r2SCAN shifted to the HSE06 gap gives KSeO₂F (space group P2₁/m) a direct absorption edge (α = 1 μm⁻¹) of 4.90 eV, a computed E_onset − Eg of 0.02 eV, a direct absorption edge (α = 10 μm⁻¹) of 5.04 eV, a direct contribution to the absorption coefficient at 589 nm of 0.00 per μm and an ideal solar conversion efficiency of a 0.5 micron thick PV cell without phonon-assisted absorption of 0.0 %.
r2SCAN+U shifted to the HSE06 gap predicts that Na₉Co₂O₇ (space group Pca2₁) has a direct absorption edge (α = 1 μm⁻¹) of 3.46 eV, a computed E_onset − Eg of 0.54 eV, a direct absorption edge (α = 10 μm⁻¹) of 3.67 eV, a direct contribution to the absorption coefficient at 589 nm of 0.00 per μm and an ideal solar conversion efficiency of a 0.5 micron thick PV cell without phonon-assisted absorption of 1.9 %.